Simulation summary

Ag1 Ga9 In2 (#123) by r2SCAN → density of states within about 0.4 eV of the Fermi energy 0.355 states/eV per atom
As2 Ga4 In1 Sb3 (#160) by PET-MAD-S 1.6 (machine-learned potential) → cell volume per atom 28 A^3/atom